Q: What does r2SCAN give for rhombohedral La₂SnSe (R-3m) (temperature: 300) (remark: without scattering by electrons; metallic, and in good metals electrons carry most of the heat; the lattice part leaves out scattering by electrons, so may be too high)?
A: The maximum directional lattice thermal conductivity at room temperature from the Boltzmann transport equation with r2SCAN is 7.57 W m⁻¹ K⁻¹, the Tr(κL)/3 of the isotopically pure material at room temperature (BTE, r2SCAN functional) is 7.60 W m⁻¹ K⁻¹, the κph,a (300 K, r2SCAN BTE) is 7.57 W m⁻¹ K⁻¹, the lattice thermal conductivity along the b axis at room temperature (BTE, r2SCAN) is 7.57 W m⁻¹ K⁻¹ and the lattice thermal conductivity along the c axis at room temperature (BTE, r2SCAN) is 7.27 W m⁻¹ K⁻¹.

Task: estimate the r2SCAN result for hexagonal LuInO₃ (P6₃cm).
Answer: maximum directional lattice thermal conductivity at room temperature from the Boltzmann transport equation with r2SCAN 10.66 W m⁻¹ K⁻¹

Q: What does r2SCAN give for B3 beryllium selenide?
A: The maximum directional lattice thermal conductivity at room temperature from the Boltzmann transport equation with r2SCAN is 100.19 W m⁻¹ K⁻¹.

Task: estimate the r2SCAN+rVV10 result for monoclinic ditellurium pentoxide (P2₁).
Answer: maximum directional lattice thermal conductivity at room temperature from the Boltzmann transport equation with r2SCAN 9.81 W m⁻¹ K⁻¹

Q: What does r2SCAN give for Cu2CdSiSe2S2 (Pmn21) (temperature: 300)?
A: The maximum directional lattice thermal conductivity at room temperature from the Boltzmann transport equation with r2SCAN is 3.20 W m⁻¹ K⁻¹, the Tr(κL)/3 of the isotopically pure material at room temperature (BTE, r2SCAN functional) is 2.86 W m⁻¹ K⁻¹, the r2SCAN BTE 4ph share of heat-carrying phonon scattering at room temperature is 15.0 %, the cutoff MFP giving half of the total lattice thermal conductivity at room temperature by the BTE with the r2SCAN meta-GGA is 116.3 nm, the κph,a (300 K, r2SCAN BTE) is 3.17 W m⁻¹ K⁻¹ and the lattice thermal conductivity along the b axis at room temperature (BTE, r2SCAN) is 2.11 W m⁻¹ K⁻¹.

Task: estimate the r2SCAN result for InGa2AlO6 (C2/c).
Answer: maximum directional lattice thermal conductivity at room temperature from the Boltzmann transport equation with r2SCAN 16.79 W m⁻¹ K⁻¹

Q: What does r2SCAN give for tetragonal Sr₂ZnN₂ (I4/mmm)?
A: The maximum directional lattice thermal conductivity at room temperature from the Boltzmann transport equation with r2SCAN is 8.16 W m⁻¹ K⁻¹.

Task: estimate the r2SCAN+rVV10 result for orthorhombic ScGaS₃ (Cmc2₁).
Answer: maximum directional lattice thermal conductivity at room temperature from the Boltzmann transport equation with r2SCAN 13.38 W m⁻¹ K⁻¹

Q: What does r2SCAN give for trigonal MgZrN₂ (P3m1) (temperature: 300)?
A: The maximum directional lattice thermal conductivity at room temperature from the Boltzmann transport equation with r2SCAN is 23.67 W m⁻¹ K⁻¹, the Tr(κL)/3 of the isotopically pure material at room temperature (BTE, r2SCAN functional) is 22.49 W m⁻¹ K⁻¹, the r2SCAN BTE 4ph share of heat-carrying phonon scattering at room temperature is 5.7 %, the cutoff MFP giving half of the total lattice thermal conductivity at room temperature by the BTE with the r2SCAN meta-GGA is 59.9 nm, the κph,a (300 K, r2SCAN BTE) is 23.67 W m⁻¹ K⁻¹ and the lattice thermal conductivity along the b axis at room temperature (BTE, r2SCAN) is 23.67 W m⁻¹ K⁻¹.

Q: What does r2SCAN give for AgMg2AlSe4 (I-42m)?
A: The maximum directional lattice thermal conductivity at room temperature from the Boltzmann transport equation with r2SCAN is 2.74 W m⁻¹ K⁻¹, the Tr(κL)/3 of the isotopically pure material at room temperature (BTE, r2SCAN functional) is 2.75 W m⁻¹ K⁻¹, the r2SCAN BTE 4ph share of heat-carrying phonon scattering at room temperature is 24.5 %, the cutoff MFP giving half of the total lattice thermal conductivity at room temperature by the BTE with the r2SCAN meta-GGA is 81.0 nm, the κph,a (300 K, r2SCAN BTE) is 2.74 W m⁻¹ K⁻¹ and the lattice thermal conductivity along the b axis at room temperature (BTE, r2SCAN) is 2.74 W m⁻¹ K⁻¹.

Q: What does r2SCAN+rVV10 give for tetragonal CsMgP (P4/nmm) (temperature: 300)?
A: The maximum directional lattice thermal conductivity at room temperature from the Boltzmann transport equation with r2SCAN is 4.55 W m⁻¹ K⁻¹, the Tr(κL)/3 of the isotopically pure material at room temperature (BTE, r2SCAN functional) is 3.58 W m⁻¹ K⁻¹, the r2SCAN BTE 4ph share of heat-carrying phonon scattering at room temperature is 11.3 %, the cutoff MFP giving half of the total lattice thermal conductivity at room temperature by the BTE with the r2SCAN meta-GGA is 18.0 nm, the κph,a (300 K, r2SCAN BTE) is 4.55 W m⁻¹ K⁻¹ and the lattice thermal conductivity along the b axis at room temperature (BTE, r2SCAN) is 4.55 W m⁻¹ K⁻¹.

Q: What does r2SCAN+rVV10 give for orthorhombic Mg₃ZnSe₄ (Pmn2₁) (temperature: 300)?
A: The maximum directional lattice thermal conductivity at room temperature from the Boltzmann transport equation with r2SCAN is 11.95 W m⁻¹ K⁻¹, the Tr(κL)/3 of the isotopically pure material at room temperature (BTE, r2SCAN functional) is 12.33 W m⁻¹ K⁻¹, the r2SCAN+rVV10 four-phonon scattering fraction for heat-carrying modes at room temperature is 16.2 %, the cutoff MFP giving half of the total lattice thermal conductivity at room temperature by the BTE with the r2SCAN meta-GGA is 116.4 nm, the κph,a (300 K, r2SCAN BTE) is 11.66 W m⁻¹ K⁻¹ and the lattice thermal conductivity along the b axis at room temperature (BTE, r2SCAN) is 11.48 W m⁻¹ K⁻¹.